crystal	symmetry	system	method	remark	workfunction [eV]
(11-20)-oriented Rh2Sn3 surface	P63/mmc	4.2 Å film	r2SCAN+D3(BJ)-ATM	-	4.51
(110)-oriented O6PtRa2Sr surface	Fm-3m	12.1 Å film	GGA-PBEsol	-	4.35
(110)-oriented AlFeMn surface	P4/nmm	7.9 Å film	r²SCAN	doubtful: the cell isn't fully relaxed	4.54
(0001)-oriented Ir3Rh surface	P63/mmc	6.6 Å film	GGA-PBEsol	-	5.70
Bi2I2STe	-	Se_{I} (site 2 of 2) in a sheet, 1 in 12	HSE06	doubtful	6.54
Mo2S10Ta2W	-	W_{Ta}^{×} (site 1 of 2) in a sheet, 30-atom cell	mBEEF	-	6.19
CaIn2Pd4	-	(100)-cut slab, about 8 Å thick (on the ordered crystal's own axes)	r²SCAN	-	4.28
NbS4Se2Sn2	C2/m	freestanding sheet, 2 layers	rVV10	-	5.76
(11-20)-oriented Ag4CuIn3 surface	P3m1	6.1 Å film	r²SCAN	-	4.26
SnSi6C	Cm	(010) surface, 9.1 Å film	TPSS	-	4.65
GeSSe	Pmm2	freestanding sheet, 2 layers	rVV10	doubtful	4.56
CoIn2NiSb2	-	(11-20)-cut slab, about 9 Å thick ({110} on the underlying cubic axes), with Ag for the outermost Co	r²SCAN	doubtful	4.25